Simulation summary

r2SCAN ΔSCF run on a-Ga-Zn-O (cation ratio Ga:Zn = 1:2), Ga atom (neighbours O at 1.82, 1.88 and 1.89 Å; H at 1.57 Å; nearest metal Zn at 3.15 Å; 1.57 Å from the defect) at interstitial H (charge -1; as H on metal; nearest metals Ga at 1.6 Å, Zn at 2.9 Å, Zn at 3.1 Å, Ga at 3.2 Å and Zn at 3.4 Å) (remark: not checked against measurements; a learned potential made the glass; usually not the lowest form at this charge; without the cell's charged background, about 0.2 eV higher per unit of positive charge) finished: E_B(Ga 2p) − ⟨E_B(Ga 2p, defect-free film)⟩ = -0.50 eV
LAK ΔSCF on r2SCAN geometries run on a-In-Ga-O (cation ratio In:Ga = 3:1), Ga atom (with a share of the trapped electrons; neighbours O at 1.86, 1.88 and 1.89 Å; nearest metal In at 2.74 Å; 1.31 Å from the defect) at an O vacancy with one H 3.6 Å away (charge -1; as H on metal; the missing O was bonded to 3 In and 1 Ga; the metals nearest to the vacant site are Ga at 1.3 Å, In at 1.7 Å, In at 2.6 Å, In at 2.6 Å and In at 3.7 Å) (remark: not checked against measurements; a learned potential made the glass; metals trap two of the electrons, and in HSE06 such forms are almost never as stable as charge +1; without the cell's charged background, about 0.2 eV higher per unit of positive charge) finished: E_B(Ga 2p) − ⟨E_B(Ga 2p, defect-free film)⟩ = -0.14 eV
LAK ΔSCF on r2SCAN geometries run on amorphous form of Ga₂O₃, Ga atom (with a share of the trapped electrons; neighbours O at 1.88, 1.90, 2.06 and 2.08 Å; nearest metal Ga at 2.41 Å; 3.46 Å from the defect) at interstitial H (charge -1; as a hydroxyl; nearest metals Ga at 2.4 Å, Ga at 2.6 Å, Ga at 2.6 Å, Ga at 2.7 Å and Ga at 2.8 Å) (remark: not checked against measurements; a learned potential made the glass; metals trap two of the electrons; includes a lasting rearrangement of the glass; without the cell's charged background, about 0.2 eV higher per unit of positive charge) finished: E_B(Ga 2p) − ⟨E_B(Ga 2p, defect-free film)⟩ = -0.72 eV
HSE06 ΔSCF run on Si₃N₄ on polar-face GaN, Ga atom (bonded to 4 N at 1.91 to 1.99 Å; 1.9 Å from the defect's centre; 1.3 Å into the GaN from the interface at the N face (000-1) of GaN) at an N dangling bond (backed by three Ga) (charge 0; spin moment 1 μB; 1.0 Å into the GaN from the interface at the N face (000-1) of GaN) in a stack (remark: atoms' shifts narrowly missed their lab check; one small model of the interface; the mean of any spin-split line) finished: Ga 2p core-level shift relative to the mean binding energy inside defect-free GaN = 0.50 eV
PBEsol ΔSCF on r2SCAN geometries run on GaP, O_P–N_P center, charge +1, atom: Ga with 1 N at 1.96 Å and 2 P at 2.34 Å, 2.0 Å from the defect (remark: such values missed their lab check, which had only other elements; one k-point can split like atoms by about 0.3 eV) finished: Ga 2p core-level shift relative to the perfect crystal = 1.06 eV
r2SCAN ΔSCF run on a-Ga-Zn-O (cation ratio Ga:Zn = 1:1), metal with a share of the trapped electrons at interstitial H (charge -1; with two electrons trapped on metals) (remark: not checked against measurements; a learned potential made the glass; without the cell's charged background, about 0.2 eV higher per unit of positive charge; some sites may ionize in a larger cell; most sites include a lasting rearrangement of the glass) finished: Ga 2p BE shift vs. the defect-free film's Ga mean (average of 38 Ga sites) = -0.52 eV, lowest Ga 2p binding energy shift among 38 Ga sites with respect to the Ga average in the defect-free film = -1.06 eV, maximum ΔE_B(Ga 2p) over 38 Ga-occupied sites, referenced to the mean for Ga in the defect-free film = 0.06 eV, Zn 2p BE shift vs. the defect-free film's Zn mean (average of 27 Zn sites) = -0.09 eV, lowest Zn 2p binding energy shift among 27 Zn sites with respect to the Zn average in the defect-free film = -0.70 eV, maximum ΔE_B(Zn 2p) over 27 Zn-occupied sites, referenced to the mean for Zn in the defect-free film = 0.68 eV
PBEsol ΔSCF on r2SCAN geometries run on m-O₂Zr, Ga_Zr–Al_Zr center, charge -2, atom: Ga with 5 O at 1.92 to 2.06 Å, part of the defect (remark: such values missed their lab check, which had only other elements) finished: Ga 2p BE shift referenced to the gallium-on-zirconium defect with charge -1 = -0.11 eV
HSE06 ΔSCF on r2SCAN geometries run on a-In-Ga-O (cation ratio In:Ga = 2:1), Ga atom (neighbours O at 1.87, 1.91, 1.93, 2.09 and 2.10 Å; nearest metal Ga at 2.95 Å), defect-free, melt-quenched sample 4 (remark: not checked against measurements; a learned potential made the glass) finished: E_B(Ga 2p) − ⟨E_B(Ga 2p, defect-free film)⟩ = 0.47 eV
HSE06 ΔSCF on r2SCAN geometries run on a-Ga-Zn-O (cation ratio Ga:Zn = 5:1), metal with a share of the trapped electrons at interstitial H (charge -1; with two electrons trapped on metals) (remark: not checked against measurements; a learned potential made the glass; without the cell's charged background, about 0.2 eV higher per unit of positive charge; some sites may ionize in a larger cell; some sites aren't minima in HSE06; most sites include a lasting rearrangement of the glass) finished: Ga 2p BE shift vs. the defect-free film's Ga mean (average of 57 Ga sites) = -0.55 eV, lowest Ga 2p binding energy shift among 57 Ga sites with respect to the Ga average in the defect-free film = -1.31 eV, maximum ΔE_B(Ga 2p) over 57 Ga-occupied sites, referenced to the mean for Ga in the defect-free film = 0.05 eV, site-averaged Ga 2p CLS in 3-fold oxygen coordination (49 sites, site BE minus mean Ga BE in the defect-free film) = -0.55 eV, site-averaged Ga 2p CLS in 4-fold oxygen coordination (8 sites, site BE minus mean Ga BE in the defect-free film) = -0.59 eV
r2SCAN ΔSCF run on amorphous multicomponent oxide with In, Ga and Zn cations in a mole ratio of 1:3:6, Ga atom (with a share of the trapped electrons; neighbours O at 1.85, 1.86 and 1.93 Å; nearest metal Ga at 2.37 Å; 2.02 Å from the defect) at an O vacancy (charge 0; the missing O was bonded to 2 Ga and 1 Zn; nearest metals Ga at 1.0 Å, Ga at 2.0 Å, Zn at 2.4 Å, Zn at 3.1 Å and Zn at 3.6 Å) (remark: not checked against measurements; a learned potential made the glass) finished: E_B(Ga 2p) − ⟨E_B(Ga 2p, defect-free film)⟩ = -0.56 eV
LAK ΔSCF on r2SCAN geometries run on amorphous multicomponent oxide with In, Ga and Zn cations in a mole ratio of 1:2:1, Ga atom (neighbours O at 1.83, 1.84 and 1.84 Å; H at 1.60 Å; nearest metal Zn at 2.93 Å; 1.6 Å from the defect) at an O vacancy holding two H (charge 0; as two H on metals; the missing O was bonded to 2 Ga and 1 Zn; nearest metals Zn at 1.7 Å, Ga at 1.9 Å, Ga at 2.1 Å, Ga at 3.1 Å and Zn at 3.3 Å) (remark: not checked against measurements; a learned potential made the glass) finished: E_B(Ga 2p) − ⟨E_B(Ga 2p, defect-free film)⟩ = 0.22 eV
LAK ΔSCF on r2SCAN geometries run on amorphous multicomponent oxide with In, Ga and Zn cations in a mole ratio of 2:3:1, Ga atom (neighbours O at 1.86, 1.86, 1.91 and 2.11 Å; H at 1.63 Å; nearest metal Zn at 2.97 Å; 1.63 Å from the defect) at an O vacancy holding one H (charge -1; as H on metal; the missing O was bonded to 1 In, 2 Ga and 1 Zn; nearest metals Ga at 1.6 Å, Ga at 1.8 Å, Zn at 2.5 Å, In at 2.8 Å and Ga at 3.3 Å) (remark: not checked against measurements; a learned potential made the glass; metals trap two of the electrons, and in HSE06 such forms are almost never as stable as charge +1; without the cell's charged background, about 0.2 eV higher per unit of positive charge) finished: E_B(Ga 2p) − ⟨E_B(Ga 2p, defect-free film)⟩ = -0.62 eV
LAK ΔSCF on r2SCAN geometries run on amorphous In-Ga oxide (In:Ga = 1:2), Ga atom (neighbours O at 1.83, 1.87, 1.89 and 2.24 Å; H at 1.72 Å; nearest metal Ga at 2.85 Å; 1.72 Å from the defect) at an O vacancy holding one H (charge -1; as H on metal; the missing O was bonded to 1 In and 3 Ga; nearest metals Ga at 1.7 Å, Ga at 1.9 Å, Ga at 2.2 Å, In at 2.5 Å and Ga at 3.4 Å) (remark: not checked against measurements; a learned potential made the glass; it may ionize in a larger cell; metals trap two of the electrons, and in HSE06 such forms are almost never as stable as charge +1; without the cell's charged background, about 0.2 eV higher per unit of positive charge) finished: E_B(Ga 2p) − ⟨E_B(Ga 2p, defect-free film)⟩ = -0.06 eV
LAK ΔSCF on r2SCAN geometries run on a-In-Ga-O (cation ratio In:Ga = 1:1), Ga atom (neighbours O at 1.81, 1.84, 1.88 and 1.89 Å; nearest metal Ga at 3.18 Å; 2.4 Å from the defect) at interstitial H (charge +1; as a hydroxyl; nearest metals Ga at 2.4 Å, Ga at 2.7 Å, In at 2.8 Å, In at 2.8 Å and In at 2.8 Å) (remark: not checked against measurements; a learned potential made the glass; without the cell's charged background, about 0.2 eV higher per unit of positive charge) finished: E_B(Ga 2p) − ⟨E_B(Ga 2p, defect-free film)⟩ = 0.47 eV
HSE06 ΔSCF on r2SCAN geometries run on Ge, Ga_Ge–C_Ge center, at the measured lattice, charge -1, atom: Ga with 1 C at 2.09 Å and 3 Ge at 2.49 Å, part of the defect (remark: such values missed their lab check, which had only other elements; one k-point can split like atoms by about 0.3 eV) finished: Ga 2p BE shift referenced to the gallium-on-germanium defect with charge -1 = 0.28 eV